DFT results

[HSE06 on r2SCAN geometries] amorphous InGaZnO4 of low density (5.24 g/cm³), O atom (bonded to 1 In, 1 Ga and 2 Zn; to 1 In, 1 Ga and 1 Zn without the defect; 3.09 Å from the defect) at interstitial H (charge -1; as a hydroxyl; nearest metals Ga at 2.4 Å, Zn at 2.8 Å, In at 2.9 Å, Ga at 3.0 Å and Ga at 3.2 Å) (remark: such values missed their lab check; a learned potential made the glass; it may ionize in a larger cell; metals trap two of the electrons, and in HSE06 such forms are almost never as stable as charge +1; includes a lasting rearrangement of the glass): ¹⁷O C_Q = -3.19 MHz